{"compound": "RbLiCd3O4", "space_group": "Cm", "system": "(010) surface, 5.5 Å film", "method": "GAM", "electron affinity [eV]": 3.58}
{"compound": "CdPb5S6(010) slab", "space_group": "C2/m", "system": "12.3 Å thick layer", "method": "DFT (LDA)", "electron affinity [eV]": 3.66}
{"compound": "SrCaI4", "space_group": "P2/m", "system": "sheet, 2 layers", "method": "HSE06+D3", "electron affinity [eV]": 2.46}
{"compound": "NaAlI4", "space_group": "I-4", "system": "(100) surface, 17.8 Å film", "method": "PBEsol+D3(BJ)", "electron affinity [eV]": 2.76}
{"compound": "Zn2CdMgSe4(010) slab", "space_group": "Cm", "system": "10.3 Å thick layer", "method": "HISS", "electron affinity [eV]": 3.56}
{"compound": "GaIn2P2Sb(100) slab", "space_group": "I-4m2", "system": "4.2 Å thick layer", "method": "DFT (r2SCAN)", "electron affinity [eV]": 3.93}
{"compound": "HNiOCl(11-20) slab", "space_group": "P6_3mc", "system": "8.3 Å thick layer", "method": "HISS", "electron affinity [eV]": 3.25}
{"compound": "LiCl (lithium chloride)", "space_group": "P4_2/mnm", "system": "(110)-oriented surface, 11.6 Å thick layer", "method": "r2SCAN+D4", "electron affinity [eV]": 1.44}
{"compound": "Nb2SnBaO8(100) slab", "space_group": "C2/m", "system": "9.0 Å thick layer", "method": "DFT (r2SCAN)", "electron affinity [eV]": 4.31}
{"compound": "TlK2Br3(010) slab", "space_group": "Immm", "system": "16.3 Å thick layer", "method": "DFT (r2SCAN)", "electron affinity [eV]": 1.62}
{"compound": "SnPtO4", "system": "neutral Sn vacancy in a sheet, 36-atom cell", "method": "hybrid DFT (HSE06)", "electron affinity [eV]": 7.02}
{"compound": "SnPbTe2", "space_group": "Amm2", "system": "two-dimensional crystal, 2 monolayers", "method": "DFT (LDA)", "remark": "doubtful", "electron affinity [eV]": 3.48}
{"compound": "Al3InAsSb3(010) slab", "space_group": "Cm", "system": "6.5 Å thick layer", "method": "hybrid DFT (HSE06)", "electron affinity [eV]": 4.68}
{"compound": "ScNa3Br6(0001) slab", "space_group": "P-31c", "system": "6.5 Å thick layer", "method": "DFT-PBEsol", "electron affinity [eV]": 2.92}
{"compound": "Rb2CaZn2Se4", "space_group": "C2/m", "system": "(010) surface, 6.2 Å film", "method": "HISS", "electron affinity [eV]": 2.66}
{"compound": "TiHf2S5Se", "space_group": "Cm", "system": "two-dimensional crystal, 2 monolayers", "method": "rVV10", "electron affinity [eV]": 5.63}
{"compound": "BiCa4Te2Br(100) slab", "space_group": "I4/mmm", "system": "12.5 Å thick layer", "method": "DFT-PBEsol", "electron affinity [eV]": 2.99}
{"compound": "AuYSrSe3", "system": "(010) slab, slab thickness of about 8 Å, indexed in the ordered cell, Se atoms nearest the surface replaced with Te", "method": "HISS+SOC", "electron affinity [eV]": 3.78}
{"compound": "BiMnCuSe3(100) slab", "space_group": "P2_1/m", "system": "15.1 Å thick layer", "method": "r2SCAN+rVV10", "remark": "not the ground state", "electron affinity [eV]": 4.23}
{"compound": "Y2CI2", "space_group": "P-3m1", "system": "two-dimensional crystal, 1 monolayer", "method": "optB86b-vdW", "electron affinity [eV]": 4.73}
{"compound": "Cd2P3I(010) slab", "space_group": "C2/c", "system": "9.3 Å thick layer", "method": "BEEF-vdW", "electron affinity [eV]": 4.52}
{"compound": "In5NP3As(010) slab", "space_group": "Cm", "system": "8.1 Å thick layer", "method": "hybrid DFT (HSE06)", "electron affinity [eV]": 4.00}
{"compound": "ZrBa2Li2S5(010) slab", "space_group": "C2/m", "system": "6.0 Å thick layer", "method": "mTASK", "electron affinity [eV]": 3.03}
{"compound": "alpha-Fe2O3", "space_group": "R-3c", "system": "(11-20) surface, 9.4 Å film", "method": "hybrid DFT (HSE06)", "electron affinity [eV]": 5.62, "measured": "Fe2O3 (α, R-3c): electron affinity 4.5 eV"}